Simulation summary

## C13H10CuN2O4 in P21, No. 4
r2SCAN+rVV10 results
μ_Cu: 0.68 μ_B